Computed values

Cs<sub>2</sub>TeO<sub>4</sub> (Pnma) / HSE06 / calculated band gap E<sub>g</sub>: 4.92 eV
Gd(SH)<sub>2</sub>Cl (P2<sub>1</sub>/m) / r²SCAN+rVV10 / average partial charge on gadolinium by Bader partitioning: 2.02 e / average partial charge on hydrogen by Bader partitioning: -0.03 e / average partial charge on sulfur by Bader partitioning: -0.60 e / average partial charge on chlorine by Bader partitioning: -0.75 e
La<sub>3</sub>Ni<sub>2</sub>In<sub>7</sub> (Cmmm) / r²SCAN (remark: metallic, and in good metals electrons carry most of the heat) / ratio of bulk modulus to shear modulus: 2.21 / longitudinal acoustic velocity: 3.84 km/s / shear sound velocity: 2.04 km/s / mean acoustic wave velocity: 2.28 km/s / Debye temperature T<sub>D</sub>: 233 K / minimum lattice thermal conductivity: 0.52 W/m·K
La<sub>4</sub>Sb<sub>2</sub>N (I4/mmm) / r²SCAN+rVV10 / mean imaginary dielectric constant ε₂ due to interband transitions at wavelengths of 800 to 2500 nm: 15
PtCuZn (P3m1) / r²SCAN / average partial charge on platinum by Bader partitioning: -0.69 e / average partial charge on copper by Bader partitioning: 0.19 e / average partial charge on zinc by Bader partitioning: 0.50 e
Na2Co(PO4)F (Pbcn) / r²SCAN+U / average volume of sodium atoms by Bader partitioning: 8.2 Å³ / average volume of cobalt atoms by Bader partitioning: 9.5 Å³ / average volume of phosphorus atoms by Bader partitioning: 2.8 Å³ / average volume of oxygen atoms by Bader partitioning: 15.9 Å³ / average volume of fluorine atoms by Bader partitioning: 12.1 Å³
Hg2GeF8 (C2/m) / r²SCAN shifted to the HSE06 gap / photon energy hν at the 1 per micron onset of direct absorption: 4.17 eV / calculated offset of the absorption onset above the band gap: 0.71 eV / photon energy hν at the 10 per micron onset of direct absorption: 5.37 eV / α<sub>direct</sub> at λ = 589 nm: 0.00 per μm / ideal PCE at 0.5 μm absorber thickness (direct transitions only): 0.0 %
NbBr2Cl2 (Immm) / r²SCAN+rVV10 / average volume of niobium atoms by Bader partitioning: 12.6 Å³ / average volume of bromine atoms by Bader partitioning: 31.4 Å³ / average volume of chlorine atoms by Bader partitioning: 28.9 Å³
Zr<sub>3</sub>TaC<sub>4</sub> (Cmmm) / r²SCAN / imaginary dielectric function ε<sub>2</sub> (interband only) at 3 eV: 12 / imaginary dielectric function ε<sub>2</sub> (interband only) at 5 eV: 11
Sc<sub>2</sub>Sb (P4/nmm) / r²SCAN / partial DOS of Sc 3d states at E<sub>F</sub> per eV and Sc atom: 0.83 / partial DOS of Sb 5s states at E<sub>F</sub> per eV and Sb atom: 0.004 / partial DOS of Sb 5p states at E<sub>F</sub> per eV and Sb atom: 0.059
IrPtB (Fdd2) / r²SCAN / Drude plasma frequency: 3.81 eV / root-mean-square Fermi velocity: 4.11 ×10⁵ m/s / figure of merit ρ<sub>0λ</sub>: 15.0 ×10⁻¹⁶ Ω m² / ħω_p,min: 2.70 eV / plasma frequency along the direction where it is highest: 4.34 eV / resistivity × MFP along the best axis: 12.2 ×10⁻¹⁶ Ω m²
Sc<sub>3</sub>AuZn<sub>8</sub> (R3m) / r²SCAN / volume-normalised absorption cross-section of a small spherical particle in water over 400–700 nm: 18 μm²/μm³ / volume-normalised absorption cross-section of a small spherical particle in water over 700–1350 nm: 4.3 μm²/μm³
IrInSn (F-43m) / r²SCAN / wavelength of the dip in reflectivity: 620 nm / reflectance at the local minimum of the reflection spectrum: 40 %
TmBe<sub>13</sub> (Fm-3c) / r²SCAN / reflectivity (450 nm): 44 % / reflectivity (550 nm): 49 % / reflectivity (633 nm): 48 % / reflectivity (650 nm): 48 %
MgRh3 (Imm2) / r²SCAN / 4d-projected electron count per Rh site in the occupied bands: 8.4 / normalized first moment of the occupied Rh 4d projected density of states about E<sub>F</sub>: -2.77 eV
Sr5MgGa4 (P4/mmm) / r²SCAN / D(E<sub>F</sub>): 0.58 per eV per atom
RbTmTe<sub>4</sub> (P4/nbm) / r²SCAN+rVV10 / formation energy from the elements: -1.08 eV atom⁻¹
Ba<sub>2</sub>Pt<sub>6</sub>GeAs (R-3m) / r²SCAN / average partial charge on barium by Bader partitioning: 1.38 e / average partial charge on platinum by Bader partitioning: -0.58 e / average partial charge on germanium by Bader partitioning: 0.61 e / average partial charge on arsenic by Bader partitioning: 0.12 e
ordered Hf<sub>1.5</sub>Zr<sub>0.5</sub>Co (Fmm2) / r²SCAN / total magnetic moment per atom: 0.00 Bohr magnetons per atom
CsRb<sub>2</sub>SbI<sub>6</sub> (R3) / r²SCAN+rVV10 / 5p-projected electron count per Cs site in the occupied bands: 6.0 / Cs 5p-band center vs. VBM (occupied states): -7.50 eV / 4p-projected electron count per Rb site in the occupied bands: 6.0 / Rb 4p-band center vs. VBM (occupied states): -10.06 eV / 5s-projected electron count per Sb site in the occupied bands: 2.0 / Sb 5s-band center vs. VBM (occupied states): -7.81 eV
Ba3NbAs3O (Pnma) / r²SCAN+rVV10 / stiffness coefficient c<sub>11</sub>: 88.5 GPa / stiffness coefficient c<sub>12</sub>: 22.8 GPa / stiffness coefficient c<sub>13</sub>: 16.0 GPa / stiffness coefficient c<sub>22</sub>: 90.4 GPa / stiffness coefficient c<sub>23</sub>: 29.3 GPa / stiffness coefficient c<sub>33</sub>: 66.3 GPa
RbNdBeF<sub>6</sub> (P2<sub>1</sub>/m) / r²SCAN / effective mass m<sub>n</sub>* for electrons 6° away from [101]: 0.73 m_e / electron effective mass along [010]: 0.81 m_e / effective mass m<sub>n</sub>* for electrons 13° away from [10−1]: 0.99 m_e
Fr<sub>5</sub>AuH<sub>4</sub> (Immm) / r²SCAN+rVV10 / formation energy from the elements: -0.20 eV atom⁻¹
LaRhH2 (P4/mmm) / r²SCAN / d<sub>NN</sub>(Rh–H): 1.85 Å / d<sub>NN</sub>(La–H): 2.66 Å
Sc3Co2Si3 (Cmcm) / r²SCAN / compression modulus: 126 GPa
ZrRuRhGa (F-43m) / r²SCAN / 4s-projected electron count per Ga site in the occupied bands: 1.1 / normalized first moment of the occupied Ga 4s projected density of states about E<sub>F</sub>: -7.44 eV / 4p-projected electron count per Ga site in the occupied bands: 2.2 / normalized first moment of the occupied Ga 4p projected density of states about E<sub>F</sub>: -3.76 eV
AuSb<sub>2</sub> (P-3m1) / r²SCAN+rVV10 / reflectivity (450 nm): 86 % / reflectivity (550 nm): 87 % / reflectivity (633 nm): 87 % / reflectivity (650 nm): 87 %
HfSnO<sub>4</sub> (Cmmm) / r²SCAN / 5d-projected electron count per Hf site in the occupied bands: 1.6 / Hf 5d-band center vs. VBM (occupied states): -3.25 eV / 5s-projected electron count per Sn site in the occupied bands: 0.6 / Sn 5s-band center vs. VBM (occupied states): -6.53 eV / 5p-projected electron count per Sn site in the occupied bands: 0.9 / Sn 5p-band center vs. VBM (occupied states): -3.97 eV
K<sub>2</sub>Pd<sub>3</sub>PaS<sub>6</sub> (Fmmm) / r²SCAN / V/N: 24.2 Å^3/atom
CoNiSi<sub>4</sub> (P4/mmm) / r²SCAN / reflectivity (450 nm): 41 % / reflectivity (550 nm): 35 % / reflectivity (633 nm): 30 % / reflectivity (650 nm): 29 %
ErCo₄B (P6/mmm) / r²SCAN / net magnetic moment excluding 4f moments: 4.5 μB per formula unit / magnetization excluding 4f moments: 0.72 T / Fermi-level spin polarization in percent (4f moments excluded): -30
Sr<sub>3</sub>Pd<sub>4</sub>Zn<sub>4</sub> (I-43m) / r²SCAN / 4d-projected electron count per Pd site in the occupied bands: 9.6 / normalized first moment of the occupied Pd 4d projected density of states about E<sub>F</sub>: -3.02 eV / 3d-projected electron count per Zn site in the occupied bands: 10 / normalized first moment of the occupied Zn 3d projected density of states about E<sub>F</sub>: -7.24 eV